Simulation summary

Task: estimate the DFT-r2SCAN result for Al2Ni (C2/m) (+0.75% biaxial strain in the (100) plane).
Answer: volume 13 Å³ per atom

Task: estimate the DFT-PBEsol result for AlFe2RuC (P4/mmm) (remark: without LO-TO splitting).
Answer: highest zone-center phonon frequency 689 cm⁻¹

Q: What does DFT-r2SCAN give for TiIrCoCu (F-43m)?
A: The bulk modulus is 195 GPa.

Task: estimate the DFT-PBEsol result for UPt4Sn (F-43m).
Answer: Poisson's ratio (Hill average) 0.341, longitudinal speed of sound in a polycrystal 4.109 km/s, transverse speed of sound in a polycrystal 2.018 km/s and elastic Debye temperature 257.9 K

Q: What does r²SCAN+D3(BJ)-ATM give for ReWS2Te2 (Cm) (at 6 GPa)?
A: The volume is 20 Å³ per atom.

Q: What does SevenNet-0 (machine-learned potential) give for NiBaTe2O8 (R-3)?
A: The shear modulus (Hill average) is 14.77 GPa, the Young's modulus (Hill average) is 39.47 GPa, the elastic constant C11 is 83.54 GPa, the elastic constant C12 is 41.57 GPa, the elastic constant C13 is 24.90 GPa and the elastic constant C33 is 41.90 GPa.

Q: What does DFT-r2SCAN give for BaGa2B2O7 (Cmcm) (-1.5% biaxial strain in the (001) plane)?
A: The energy relative to the unstrained cell is 4.155 meV/atom and the mean in-plane stress, positive in tension is -3.478 GPa.

Q: What does AM05 give for Fe3MnSe4 (P-42m)?
A: The density of states within about 0.2 eV of the Fermi level is 1.089 states/eV per atom, the spin polarisation near the Fermi level is -33.67 % and the largest spin moment on one atom is 2.272 μB.